Simulation summary

We ran rev-vdW-DF2 on CdCu₂ZnO₄ [Pmm2, no. 25] (at the lattice parameters of MgCu₂ZnO₄) and found that its power reflection coefficient at 589 nm is 22.15 %, its index of refraction n for 589 nm light is 1.998, its k at 589 nm is 1.130, its index of refraction n for 193 nm light is 1.545 and its k at 193 nm is 1.438.

We ran GGA-PBEsol on PdTe₅ [C2/m, no. 12] ((001) biaxial strain, ε_∥ = +2%, ε_⊥ = 0) (remark: doubtful: it relaxed to a cell whose proportions differ from the given one's by over 8%) and found that its power reflection coefficient at 589 nm is 77.68 %, its index of refraction n for 589 nm light is 1.995, its k at 589 nm is 5.176, its index of refraction n for 193 nm light is 1.603 and its k at 193 nm is 1.579.

We ran r²SCAN on LiCoN [Pmn2₁, no. 31] (+1.5% (010) biaxial strain) and found that its power reflection coefficient at 589 nm is 54.15 %, its index of refraction n for 589 nm light is 3.185, its k at 589 nm is 3.205, its index of refraction n for 193 nm light is 1.705 and its k at 193 nm is 1.500.

When TiRuNi2Si5 [P3m1] is calculated with r²SCAN, the power reflection coefficient at 589 nm is 50.46 %, the index of refraction n for 589 nm light is 3.980, the k at 589 nm is 2.708, the index of refraction n for 193 nm light is 2.044 and the k at 193 nm is 2.646.

We ran r²SCAN on Ba₄WSnO₈ [P4/mmm, no. 123] and found that its power reflection coefficient at 589 nm is 6.352 %, its index of refraction n for 589 nm light is 1.649, its k at 589 nm is 0.163, its index of refraction n for 193 nm light is 2.275 and its k at 193 nm is 0.574.

When Au₃In [I4/mmm, no. 139] is calculated with GGA-PBEsol, the power reflection coefficient at 589 nm is 73.93 %, the index of refraction n for 589 nm light is 1.528, the k at 589 nm is 4.130, the index of refraction n for 193 nm light is 1.343 and the k at 193 nm is 1.790.

As measured, Ge (Fd-3m) has a refractive index of 4.05 (at 3000 nm, 293 K). When 4H-Ge [P63/mmc] is calculated with TPSS, the power reflection coefficient at 589 nm is 49.34 %, the index of refraction n for 589 nm light is 4.823, the k at 589 nm is 2.042, the index of refraction n for 193 nm light is 0.796 and the k at 193 nm is 2.545.

We ran GGA-PBEsol on AgCuSeO₄ [I4̄, no. 82] (at the lattice parameters of AgCuSO₄) and found that its power reflection coefficient at 589 nm is 12.34 %, its index of refraction n for 589 nm light is 1.979, its k at 589 nm is 0.394, its index of refraction n for 193 nm light is 1.666 and its k at 193 nm is 0.975.

As measured, unstrained LaAlO3 (phase not stated) has a refractive index of 4.98 (at 299792 nm, at 1 THz). We ran HSE06+BSE on LaAlO₃ [Pm3̄m, no. 221] (at the lattice parameters of LaGaO₃) and found that its power reflection coefficient at 589 nm is 14.06 % and its index of refraction n for 589 nm light is 2.200.

We ran r²SCAN on Cd5Al2 [I4/mmm] (at 2.5 GPa) and found that its power reflection coefficient at 589 nm is 76.18 %, its index of refraction n for 589 nm light is 3.088, its k at 589 nm is 5.928, its index of refraction n for 193 nm light is 0.203 and its k at 193 nm is 1.793.

When Mg₂InSbO₆ [R3, no. 146] (+2% [0001] uniaxial strain) is calculated with HSE06+BSE, the power reflection coefficient at 589 nm is 11.27 % and the index of refraction n for 589 nm light is 2.010.

We ran rev-vdW-DF2 on HgSnSeTe [P63mc] (at 3 GPa) and found that its power reflection coefficient at 589 nm is 41.02 %, its index of refraction n for 589 nm light is 3.866, its k at 589 nm is 1.594, its index of refraction n for 193 nm light is 1.139 and its k at 193 nm is 2.026.